Calculated properties

| formula | symmetry | system | theory | remark | FWHM at 0 K of the luminescence from electron capture by a centre of charge +2 [eV] |
|---|---|---|---|---|---|
| 4H-SiC | P63mc | F on C's site next to a vacancy of C, on the hexagonal site of C and the quasi-cubic site of C, net spin 1 μB at charge +2 and 0 μB at charge +1, in a metastable form at charge +2 | DD-r²SCAN | it has rearranged away from the named sites; such values missed their lab check | 0.36 |